Computed values

crystal; symmetry; method; remark; E_form [eV/atom]
FeCo₂Ir₂ZnGa₂; P4mm; GGA-PBEsol; -; -0.26
TiCo2Ni; I-4m2; DFT-LDA; doubtful: it includes the strain energy of another functional's geometry; -0.29